DFT results

When an As dangling bond (backed by one As, one Ga and one In) near the interface of Al2O3 on As-terminated In0.5Ga0.5As(001) (1.3 Å into the In0.5Ga0.5As from interface 1, the upper As-terminated (001) face of In0.5Ga0.5As against Al2O3, total charge 0, reaction: As• + H2O → As-OH + H) is calculated with r2SCAN + harmonic transition-state theory (remark: one path at one site in one model; the released atom ends up bonded, not free; an end point may not be fully relaxed; more than one step, with one saddle converged; only H's modes are counted; no tunnelling; not checked against measurements), the reverse-rate isotope ratio, H over D, at T = 125 °C is 1.9 and the reverse-rate isotope ratio, H over D, at T = 400 °C is 1.6.

When Cu_Ru at the ISF on the (111) plane in cubic Ru (Fm-3m) is calculated with r2SCAN (VASP) (remark: not checked against measurements), the segregation energy at the site closest to the fault plane (negative = bound) is 0.308 eV and the ΔE_seg (most favorable site near the fault, negative = segregation favored) is -0.065 eV.

We ran RPBE at r2SCAN's lattice on H at an interstitial site neighboring a Ti-on-Si substitution (H_i–Ti_Si) in beta-N4Si3 (charge -2, Cs symmetry, local vibrational mode: the 3rd highest of 7) and found that its harmonic mode frequency ω (84-site supercell, Brillouin zone sampled at one point) is 1409 1/cm.

When an O atom (in O2; bonded to O, and to Cu of the surface) of reacted O3 (split into O2 (on Cu) and O (on Cu)) on clean Cu(111) (coverage 1.14 per nm²) is calculated with RPBE ΔSCF on r2SCAN+rVV10 geometries (remark: not checked against measurements; other products may be lower), the ΔBE(O 1s) relative to O-bonded O in O3 gas, after adding the adsorbate-free surface work function Φ is -7.00 eV.

We ran r2SCAN+SOC on orthorhombic NbRh (Pmma) (remark: not checked against measurements; the lattice has imaginary phonons at 295 K in one or more functionals) and found that its total Fermi surface area, summed over both spins is 37.2 Å⁻², its average Fermi velocity is 4.90 ×10⁵ m/s and its g(EF), electronic density of states per atom at the Fermi level is 0.818 states/(eV atom).

When an Y-on-Si substitution (Y_Si) in α-quartz O2Si (P3_221) (net spin 1 μB at charge 0 and 0 μB at charge -1) is calculated with HSE (remark: it has rearranged away from the named sites), the offset ΔQ of the potential energy curve minima for charge states 0 and -1 is 10.70 amu^½ Å and the maximum ionic displacement between the 0 and -1 charge states is 0.92 Å.

We ran ωB97M-V//ωB97X-D3(BJ) on the gas-phase dissociation AlH(OEt) → AlH + OEt (remark: not checked against measurements; a structure keeps a stray imaginary mode) and found that its bond dissociation energy at 0 K is 3.21 eV.

We ran HSE06 on r2SCAN+rVV10 geometries on polar orthorhombic (Pca21) Hf0.5Zr0.5O2 with Al on 6.25% of the cation sites, Si on 3.12% of the cation sites and compensating vacancies on 1.56% of the O sites (stress-free, one quasi-random Zr15Hf14Al2SiO63 cell, lowest unconstrained path found for polarization reversal in 32 formula units) (remark: the polar phase is strongly distorted) and found that its calculated bandgap energy (at the transition state) is 5.17 eV.

We ran RPBE//r2SCAN+rVV10 on the reaction ZrCl4* → Zr vacancy + ZrCl4(g) at a top Zr atom (originally bonded to already come out onto the surface, 6.4 Å from its site, and has 6 F) on fluorine-terminated m-ZrO2(-111) with a F surface density of 18.0 nm⁻² (in a rebuilt form of the surface, 1.33 nm² cell) (remark: not checked against measurements; a state may be metastable; the surface has many rebuilt forms, and lower ones may exist; the surface is metastable, as it has a lower form) and found that its etch product desorption energy is 0.01 eV.

We ran LDA on polar orthorhombic (Pca21) ZrO2 with 12.5% Ce on the cation sites, the dopants clustered on neighbouring sites (stress-free, Zr28Ce4O64 cell) and found that its a-axis lattice constant is 5.240 Å, its cell length b is 5.070 Å and its c-axis lattice constant is 5.092 Å.

We ran B2GP-PLYP-D3(BJ)//ωB97X-D3(BJ) on the gas-phase dissociative ionization e⁻ + MoMeF3 → MoF3⁺ + CH3 + 2 e⁻ (remark: not checked against measurements) and found that its 0 K thermochemical limit for the reaction is 11.76 eV.

We ran HSE06-D3(BJ)//r2SCAN+rVV10 on the reaction O-H* + SiMe3(NMe2) → O-SiMe3* + HNMe2 (SiMe3(NMe2) = (dimethylamino)trimethylsilane) on amorphous Al2O3 surface with an OH density of 7.2 nm⁻² (1.11 nm² cell) (remark: not checked against measurements; one patch of a glass that a learned potential made; the slab has a lower form) and found that its net reaction energy with reactants and products at infinite separation is -1.12 eV.